Compound & Symmetry & System & Theory & Result \\
\hline
Zn8SSe7 & P3m1 & neutral Se vacancy (site 5 of 7), 48-atom cell & DFT-r2SCAN & average displacement of first-nearest-neighbor atoms away from the defect site -0.398 Å; maximum host-atom displacement 0.659 Å \\
Ga2SbBi & P-4m2 & neutral Ga-on-Sb antisite, 32-atom cell & DFT-HSE06 & calculated gap between the highest occupied and lowest unoccupied levels 0.000 eV \\
AuPO$_{4}$ & C2/c & selenium dopant on an oxygen site (site 2 of 2), Se doping level: 6.25% & DFT-r2SCAN & calculated largest spacing between adjacent energy levels near the Fermi level 2.290 eV; calculated gap between the highest occupied and lowest unoccupied levels 1.230 eV \\
barium iridium oxide Ba$_{3}$IrO$_{6}$ & - & film with its surfaces parallel to the (010) planes, ~12 Å thick, indexed on the ordered crystal's axes, outermost O replaced by Se & DFT-r2SCAN & magnetization M 0.20 μB/atom \\